Calculated properties

Compound, Space group, Method, Onset of direct absorption at 1 per μm [eV], Calculated onset above band gap [eV], Onset of direct absorption at 10 per μm [eV], Direct absorption at 589 nm [per μm], Efficiency of an ideal solar cell 0.5 μm thick by direct absorption [%]
LiTiCl₄, P2/m, r2SCAN+U+rVV10 shifted to the HSE06 gap, 4.15, 1.22, 4.63, 0.00, 0.9
Y₂Au₅F₂₁, P2/c, r2SCAN shifted to the HSE06 gap, 4.33, 0.18, 5.77, 0.00, 0.0
(NH₄)₂VOF₄·H₂O, P2₁/c, r2SCAN+U+rVV10 shifted to the HSE06 gap, 7.03, 2.57, 7.10, 0.00, 0.0
SrMg14FeO16, Pmmm, r2SCAN+U shifted to the HSE06 gap, 4.52, 1.49, 5.90, 0.00, 0.0
C4H10BrNO, P21/c, r2SCAN+rVV10 shifted to the HSE06 gap, 6.21, 0.03, 6.58, 0.00, 0.0
Cs₂Mo₄O₁₃, P1̄, r2SCAN shifted to the HSE06 gap, 4.63, 0.02, 4.98, 0.00, 0.0
SrMgCdBr6, P-31c, r2SCAN+rVV10 shifted to the HSE06 gap, 4.74, 0.05, 5.18, 0.00, 0.0
C11H16N2O6Zn, P1, r2SCAN+rVV10 shifted to the HSE06 gap, 5.35, 0.04, 5.87, 0.00, 0.0